Simulation summary

With r2SCAN, we obtain for Ba2RuZnO6 [Fm-3m] (-2% uniaxial strain along [111]) (remark: not the ground state) a volume of 13 Å³/atom.
With PBEsol, we obtain for HfTi2SnC4 [P3m1] a volume of 14 Å³/atom.